Computed values

crystal	system	method	remark	O 1s core-level shift (CLS) from the mean O binding energy in the pristine film [eV]
amorphous In-Ga-Zn oxide (In:Ga:Zn = 4:1:1)	O atom (neighbours Ga at 1.88 Å (which has 5 O), Ga at 1.94 Å (5 O), Zn at 2.13 Å (6 O), In at 2.49 Å (6 O)), defect-free, quenched sample 2	LAK ΔSCF on r²SCAN geometries	not checked against measurements; a learned potential made the glass	-0.10